Calculated properties

Na2Ge4O9 (space group Pca21) by DFT-r2SCAN → harmonic mean of the directional hole effective masses 2.483 mₑ
BaZnC2O6 (space group R-3m) by DFT-PBEsol → harmonic mean of the directional hole effective masses 1.721 mₑ
fergusonite dysprosium niobate by DFT-HSE06 → harmonic mean of the directional hole effective masses 2.015 mₑ, maximum site-projected spin moment 4.945 μ_B
K7AgO4 (space group Imm2) by DFT-PBEsol (remark: doubtful) → harmonic mean of the directional hole effective masses 3.982 mₑ
monoclinic BaSrNb4O12 (SBN50) (space group P2/m), ε_biax = -1.2% in the (100) plane by DFT-PBEsol (remark: doubtful) → harmonic mean of the directional hole effective masses 1.746 mₑ
tetragonal Ca3SiO5 (tricalcium silicate) (space group I4/mcm) by DFT (LDA) (remark: doubtful) → harmonic mean of the directional hole effective masses 1.166 mₑ
rhombohedral B5PAs3Sb (space group R3m), ε_biax = -0.5% in the (0001) plane by GFN1-xTB (tight binding) → harmonic mean of the directional hole effective masses 0.213 mₑ
orthorhombic Pb2ZnS2Se (space group Cmc21), ε_biax = -1% in the (001) plane by DFT-r2SCAN → harmonic mean of the directional hole effective masses 0.727 mₑ, E(ε) − E(0) 1.336 meV per atom, average in-plane stress (σ_xx + σ_yy)/2 (tensile > 0) -0.724 GPa
Ba2In2O5 (space group Ima2), +2% uniaxial strain along [010] by DFT-r2SCAN (remark: doubtful) → harmonic mean of the directional hole effective masses 0.761 mₑ
Al2S3 (space group Cm) by DFT-r2SCAN (remark: doubtful) → harmonic mean of the directional hole effective masses 1.173 mₑ
monoclinic C7H10O5 (space group P21), P = 6 GPa by GLLB-SC (remark: doubtful) → harmonic mean of the directional hole effective masses 6.459 mₑ
C4H4GaI3N2 (space group P-1), -2.4% biaxial strain in the (010) plane by r2SCAN+D3(BJ) (remark: doubtful) → harmonic mean of the directional hole effective masses 1.858 mₑ
trigonal PbMg7S6Se2 (space group P3m1) by DFT (LDA) (remark: doubtful) → harmonic mean of the directional hole effective masses 0.698 mₑ
cubic double perovskite strontium aluminum niobate, ε_biax = +1.5% in the (001) plane by LAK (remark: doubtful) → harmonic mean of the directional hole effective masses 1.206 mₑ
monoclinic C3H9ClPb (space group P21/m), P = 4 GPa by rVV10 (remark: doubtful) → harmonic mean of the directional hole effective masses 1.787 mₑ
orthorhombic La3NbO7 (space group Cmcm) by HLE16 → harmonic mean of the directional hole effective masses 3.320 mₑ
Sn3TeSeS4, atomically thin sheet by DFT-r2SCAN (remark: doubtful) → harmonic mean of the directional hole effective masses 0.585 mₑ
rhombohedral Ca4As2ClI (space group R-3m), R-3m-ordered, unlike-pair fraction 20% by DFT-r2SCAN → harmonic mean of the directional hole effective masses 0.708 mₑ, E_rel (reference: R-3m ordering, 40% unlike pairs) 182.4 meV per atom
ilmenite-type calcium stannate, [0001]–[1-100] shear strain: +1.5% by LMBJ (remark: doubtful) → harmonic mean of the directional hole effective masses 2.640 mₑ
triclinic CH3F2NOS (space group P-1) by rVV10 (remark: doubtful) → harmonic mean of the directional hole effective masses 5.762 mₑ
Ta2SnO6 (space group C2/c) by DFT-PBEsol → harmonic mean of the directional hole effective masses 1.071 mₑ
trigonal Sn3Br4I2 (space group P-3m1), ε_biax = -2% in the (0001) plane by DFT-r2SCAN → harmonic mean of the directional hole effective masses 1.272 mₑ
Zr2PtS4Se2 (space group Cm) by GLLB-SC → harmonic mean of the directional hole effective masses 0.524 mₑ
K2RuO2F4 (space group C2/m) by DFT-PBEsol (remark: doubtful) → harmonic mean of the directional hole effective masses 6.602 mₑ